Simulation summary

According to DFT-r2SCAN, monoclinic V3TaO8 [C2/m] has an electronic DOS in a window of about ±0.4 eV centered on the Fermi energy of 0.372 states/eV per atom, a spin polarization ratio near the Fermi energy of 99.98 % and a largest on-site spin moment of 1.394 μB.

At the DFT (LDA) level, a (010)-oriented surface of orthorhombic nickel monosilicide (NiSi) [Pmmn] (film thickness 6.6 Å) shows an electronic DOS in a window of about ±0.2 eV centered on the Fermi energy of 0.352 states/eV per atom.

At the DFT (LDA) level, a N dopant on an O site (NO) (3-fold site) in sodalite-type tetracalcium trialuminate (x_N = 7.69%) shows a cell spin magnetic moment of 1 μB and a largest on-site spin moment of 0.922 μB.

When the (110) surface of GaAs (F-43m) is measured, the electron affinity is 4.07 eV (single crystal, (110) face, photoelectric threshold minus gap). At the HSE06@PBE level, a zinc-blende gallium(III) arsenide(110) slab [F-43m] (film thickness 18.3 Å) shows an EA of 4.0 eV.

According to DFT-PBEsol, orthorhombic Ge5Si [Imm2] has a cell volume per atom of 22 Å³/atom.

When Si (Fd-3m) is measured, the surface energy is 1.23 J/m² ({111} implied). According to DFT-r2SCAN, a silicon-II(001) slab (film thickness 10.5 Å) (remark: doubtful: it includes the strain energy of another functional's geometry) has a specific surface energy of 0.7 J/m2.

According to DFT-PBE, a Zn dopant on an Al site (ZnAl) in monoclinic AlInSc2N4 [C2/m] (1 in every 4 substituted) has a cell parameter a of 10.36 angstrom, a b lattice parameter of 3.201 angstrom, a lattice parameter c of 5.548 angstrom, a ⟨dNN⟩ (dopant site, 6-fold coordination) of 2.290 angstrom and a ΔV/V (per-atom volumes) of 1.192 %.

At the DFT-r2SCAN level, an orthorhombic SnSiO4(010) slab [Cmmm] (film thickness 13.0 Å) shows an ionization potential (IP) of 7.6 eV.

At the DFT-r2SCAN level, a rhombohedral GaAl3As3Bi(11-20) slab [R3m] (film thickness 8.3 Å) shows a calculated band gap of 1.1 eV.

At the DFT-PBEsol level, ThPt3 [P63/mmc] shows a heat of formation of -1.1 eV per atom.

According to DFT-r2SCAN, triclinic Y6O8Cl [P1] (closely spaced dopants) has a calculated maximum gap around the Fermi energy of 3.583 eV and a calculated E_LUMO − E_HOMO of 0.757 eV.

At the RPBE level, a trigonal CdHgSe2(11-20) slab [P3m1] (film thickness 4.4 Å) shows an EA of 3.8 eV.

According to DFT (LDA), the (11-20) surface of AgTaO3 [R-3c] (8.2 Å film) (remark: doubtful: it includes the strain energy of another functional's geometry) has a specific surface energy of 1.5 J/m2.

According to DFT-r2SCAN, an orthorhombic W3Nb2(010) slab [Fmmm] (film thickness 6.8 Å) (remark: doubtful: it includes the strain energy of another functional's geometry) has a specific surface energy of 3.1 J/m2.

According to PBE+D3(BJ), a sheet of Ge2CO2 [I-4m2] (1 layer) has a heat of formation of -0.6 eV per atom.

According to DFT (LDA), CoAuSi2 [Pmc21] has an electronic DOS in a window of about ±0.2 eV centered on the Fermi energy of 0.333 states/eV per atom.